Calculated properties

Calculations on Y5Ir2O12 (C2/m) with DFT-HSE06 (remark: doubtful: the cell isn't fully relaxed) yield a ΔE_f of -2.74 eV/atom.

Calculations on Cs3Rb2AuBiSb (R3m) with AM05 (remark: doubtful: it includes the strain energy of another functional's geometry) yield a ΔE_f of -0.40 eV/atom.

Calculations on InGaSe2 (Imm2) with SevenNet-l3i5+D3(BJ) (machine-learned potential) yield a ΔE_f of -0.51 eV/atom.

Calculations on SrCaPd6Ga (Cm) with DFT-HSE06 yield a ΔE_f of -0.76 eV/atom.

With DFT-PBEsol, we obtain for tetragonal Zr4TiN5 (No. 87) a ΔE_f of -1.89 eV/atom.

Calculations on Pu2Pt (Pnma) with DFT-PBEsol (remark: doubtful) yield a ΔE_f of -0.65 eV/atom.

Calculations on orthorhombic Mg5Zn2O7 (No. 71) with DFT-HSE06 yield a ΔE_f of -2.40 eV/atom.

Calculations on Ba2Sc2CuAgSe6 (Pm) with DFT-r2SCAN yield a ΔE_f of -1.70 eV/atom.

With SevenNet-l3i5 (machine-learned potential), we obtain for cubic SnGe4SiN8 (No. 216) a ΔE_f of -0.03 eV/atom.

Calculations on monoclinic HfZrTa4Mo2C6 (No. 6) with N12 (remark: doubtful: it includes the strain energy of another functional's geometry) yield a ΔE_f of -0.53 eV/atom.

Calculations on CrB-type manganese monoboride with DFT-r2SCAN yield a ΔE_f of -0.47 eV/atom. Experiment gives MnB (orthorhombic, Pnma) a formation enthalpy of -75.3 kJ/mol (298.15 K).

With rVV10, we obtain for orthorhombic MgCd2S3 (No. 36) (remark: doubtful: it includes the strain energy of another functional's geometry) a ΔE_f of -1.00 eV/atom.

With DFT-HSE06, we obtain for tetragonal IrPt (No. 129) (remark: doubtful: it includes the strain energy of another functional's geometry) a ΔE_f of 0.01 eV/atom.

With PET-OMAD-S (machine-learned potential), we obtain for tetragonal BeNa2SnSe4 (No. 121) a ΔE_f of -0.69 eV/atom.

Calculations on V3MnGa2C2 (P3m1) with DFT-PBEsol yield a ΔE_f of -0.49 eV/atom.

Calculations on monoclinic Mo5S3Se7 (No. 8) with r²SCAN+D3(BJ) yield a ΔE_f of -0.84 eV/atom.

Calculations on monoclinic Sr2Pd2Bi3 (No. 12) with r²SCAN+SOC (remark: doubtful: it includes the strain energy of another functional's geometry) yield a ΔE_f of -0.60 eV/atom.

With DFT-PBEsol, we obtain for cubic calcium nitride hydride (No. 227) a ΔE_f of -0.90 eV/atom.

With WC, we obtain for CaMgN12 (F222) a ΔE_f of -0.17 eV/atom.

With MACE-MPA-0 (machine-learned potential), we obtain for Rh5Pd (P4/mmm) a ΔE_f of 0.03 eV/atom.

With DFT-PBEsol, we obtain for monoclinic Cd2Ge2PAs3 (No. 5) a ΔE_f of -0.06 eV/atom.

Calculations on tetragonal CaIrPtSi2 (No. 129) with optB86b-vdW (remark: doubtful: it includes the strain energy of another functional's geometry) yield a ΔE_f of -0.95 eV/atom.

With r²SCAN+D3(BJ), we obtain for monoclinic Cs4Pd2Te3Se (No. 6) a ΔE_f of -0.99 eV/atom.

Calculations on orthorhombic Lu2SnGeO7 (No. 74) with WC (remark: doubtful: it includes the strain energy of another functional's geometry) yield a ΔE_f of -2.72 eV/atom.

Calculations on rhombohedral Mg3ZnIn4As4Se4 (No. 160) with PET-OMat-S (machine-learned potential) yield a ΔE_f of -0.62 eV/atom.

With PET-OMat-S (machine-learned potential), we obtain for Ag4Al5 (I4/mmm) a ΔE_f of -0.02 eV/atom.

Calculations on orthorhombic Mn6Co5Ni (No. 71) with SevenNet-0 (machine-learned potential) yield a ΔE_f of -0.01 eV/atom.

With DFT-r2SCAN, we obtain for orthorhombic CaNi2O5 (No. 63) (remark: not the ground state) a ΔE_f of -1.30 eV/atom.

With DFT-PBEsol, we obtain for tetragonal Fe3Co2 (No. 139) a ΔE_f of -0.02 eV/atom.

With r²SCAN+SOC, we obtain for orthorhombic BaPb2 (No. 62) a ΔE_f of -0.66 eV/atom.

With DFT (LDA), we obtain for Ti6Sn2Pt (P-62m) (remark: doubtful: it includes the strain energy of another functional's geometry) a ΔE_f of -0.46 eV/atom.

With DFT-PBEsol, we obtain for ScBi2Se2S2Cl (Cm) a ΔE_f of -0.94 eV/atom.